{"compound": "W2SeTe3", "space_group": "Pm", "system": "sheet, 2 layers", "method": "r2SCAN+rVV10", "computed electronic band gap [eV]": 0.0}
{"compound": "(1 1 0) Al₄CuNi₂Pt surface", "space_group": "P4mm, No. 99", "system": "8.2 Å thick film", "method": "r2SCAN+rVV10", "computed electronic band gap [eV]": 0.0}